First-principles data

[r2SCAN+rVV10] α-cristobalite SiO2(101) with 4.9 single silanols per nm², band of the bend of OH bonded to Si (mixed with the Si-O stretch of OH bonded to Si; motion of the slab's own bonds; 3 modes per cell) at the reacting site after the step O-H* + HfI4 → O-HfI3* + HI, 1.6 nm² cell (remark: such values missed their lab check in r2SCAN+rVV10; the product may have lower forms; less sure, as it couples to atoms that were held): intensity-weighted mean harmonic frequency = 872 cm-1